At the PBEsol level, U<sub>2</sub>NiZnSn<sub>2</sub> (space group P-6m2, hexagonal) ((0001) biaxial strain, ε = +3%) shows a net magnetic moment μ of 0.9 μB per atom.

According to PET-OMAD-S (machine-learned potential), Zn<sub>4</sub>Ag<sub>3</sub> (space group I4/mmm, tetragonal) (remark: doubtful: it relaxed to a cell whose proportions differ from the given one's by over 8%) has a ΔH<sub>f</sub> of -0.1 eV atom⁻¹.

At the LDA level, Mg<sub>3</sub>SiO (space group Imma, orthorhombic) shows a near-Fermi-level density of states (DOS, window half-width ≈ 0.2 eV) of 0.086 states/eV per atom.

At the MACE-MPA-0 (machine-learned potential) level, Zr2CdN (space group Cmcm) shows a K<sub>0</sub> of 124 GPa.

According to HSEsol+SOC, NbTa4PtAl2 (space group Pm) (remark: doubtful) has a near-Fermi-level density of states (DOS, window half-width ≈ 0.2 eV) of 0.385 states/eV per atom.

According to PBEsol, Ca<sub>2</sub>SiO<sub>4</sub> (space group P2<sub>1</sub>/m, monoclinic) (remark: doubtful) has a hole eff. mass (directional harmonic avg.) of 2.637 mₑ.

At the PET-OMat-S (machine-learned potential) level, K<sub>2</sub>MnGeF<sub>6</sub> (space group R-3, rhombohedral) ((0001) biaxial strain, ε = -1%) shows a ΔE vs. the undeformed cell of 0.908 meV/atom and an average in-plane stress (σ<sub>xx</sub> + σ<sub>yy</sub>)/2 (tensile > 0) of -0.891 GPa.

According to r2SCAN, AgTlBr2Cl2 (space group Cm) (remark: doubtful) has a hole eff. mass (directional harmonic avg.) of 1.561 mₑ.

At the PBEsol level, SrBiFeZrO6 (space group R3) (remark: not the ground state) shows a K<sub>0</sub> of 129 GPa.

According to PET-OMat-S (machine-learned potential), Mg12Ag2AlGa (space group Cmmm) (-0.5% biaxial strain in the (001) plane) has an atomic volume of 21 A^3/atom.

At the MS1 level, HfRu<sub>2</sub>NiGe<sub>2</sub> (space group P-4m2, tetragonal) shows a calculated bandgap of 0.0 eV.

At the DD-r2SCANH level, Zn<sub>2</sub>SnGeN<sub>4</sub> (space group Pmn2<sub>1</sub>, orthorhombic) ((010) biaxial strain, ε = +2.25%) shows a calculated lowest direct band-gap energy E<sub>dir</sub> of 1.712 eV.